Formula; Symmetry; Theory; Result
Ba₂CaAl₂Sb₄; #12; r²SCAN+rVV10; "average Ba Bader charge 1.31 e; average Ca Bader charge 1.41 e; average Al Bader charge 1.62 e; average Sb Bader charge -1.82 e"
NiCrN₂; #122; DFT (r2SCAN); net magnetization 0.00 Bohr magnetons per atom
Sr₄PdZn; #15; DFT (r2SCAN); atomic volume 37.0 Å^3/atom
Ce2Te4O11Cl2; P-1; DFT (r2SCAN); "elastic modulus c44 14.0 GPa; elastic modulus c55 22.4 GPa; elastic modulus c66 19.4 GPa; elastic modulus c14 3.5 GPa; elastic modulus c15 4.6 GPa; elastic modulus c16 -12.5 GPa"
TiCoPt; #63; DFT (r2SCAN); ΔHf -0.61 eV per atom
K2CuCl3F; Amm2; r²SCAN+rVV10; "hole mass along the b-axis 1.5 m0; effective hole mass along the crystallographic c axis 4.8 m0"
Ca₂LaNi; #63; DFT (r2SCAN); "shortest La–Ni bond length 2.62 Å; shortest Ca–Ni bond length 3.05 Å"
Hf₃Cu₈; #62; DFT (r2SCAN); "distance between nearest copper atoms 2.38 Å; shortest Hf–Cu bond length 2.62 Å"
Ti₃PdAl₂C; #227; DFT (r2SCAN); "ratio of absorption cross-section to particle volume for a small sphere suspended in water at wavelengths of 400 to 700 nm 16 μm²/μm³; ratio of absorption cross-section to particle volume for a small sphere suspended in water at wavelengths of 700 to 1350 nm 5.2 μm²/μm³"
GdRu₂B₂; #70; DFT (r2SCAN); "Gd 5d PDOS at EF (states/eV/Gd atom) 0.21; Gd 4f PDOS at EF (states/eV/Gd atom) 0.020; Ru 4d PDOS at EF (states/eV/Ru atom) 0.46; B 2p PDOS at EF (states/eV/B atom) 0.12"
LuRhF₇; #4; DFT (r2SCAN); "mh* at 2° from [101] 18 m0; hole mass along the b-axis 18 m0"
DyPt₈P₂; #12; DFT (r2SCAN); "shear modulus G 53.1 GPa; elastic modulus (E) 146 GPa; Poisson's ratio 0.38; D_calc 16.6 g/cc; hydrostatic bulk modulus 197 GPa; universal anisotropy factor AU 0.32"